Computed values

When W₅Mo₃ (I4̄m2, #119) is calculated with r²SCAN, the intrinsic resistivity at 300 K is 5.9 micro-ohm cm.
When InSc₂LuN (P4/mmm, #123) is calculated with GGA-PBEsol, the intrinsic resistivity at 300 K is 20.6 micro-ohm cm.
We ran r²SCAN on LaTiGaGe2 (I-4m2) (remark: doubtful) and found that its intrinsic resistivity at 300 K is 155.2 micro-ohm cm.
We ran r²SCAN on SnLaZn (P4/nmm, #129) and found that its intrinsic resistivity at 300 K is 48.9 micro-ohm cm.
We ran GGA-PBEsol on Pd₂LaBaP₂ (P3̄m1, #164) and found that its intrinsic resistivity at 300 K is 23.9 micro-ohm cm.
We ran r²SCAN on PdV (P4/mmm, #123) and found that its intrinsic resistivity at 300 K is 17.9 micro-ohm cm.
When GaPd₂Sr (R3̄m, #166) is calculated with r²SCAN, the intrinsic resistivity at 300 K is 11.9 micro-ohm cm.
When NiLaSiN (P4/nmm, #129) is calculated with GGA-PBEsol, the intrinsic resistivity at 300 K is 20.1 micro-ohm cm.
When PdPt₃ (Cmmm, #65) is calculated with GGA-PBEsol, the intrinsic resistivity at 300 K is 8.8 micro-ohm cm.
When AlTiLaGe₂ (I4̄m2, #119) is calculated with GGA-PBEsol (remark: doubtful), the intrinsic resistivity at 300 K is 71.9 micro-ohm cm.
We ran GGA-PBEsol on SnZrHfC (P6₃mc, #186) and found that its intrinsic resistivity at 300 K is 16.6 micro-ohm cm.
We ran GGA-PBEsol on Al₂Ti₆P (P6̄2m, #189) and found that its intrinsic resistivity at 300 K is 42.6 micro-ohm cm.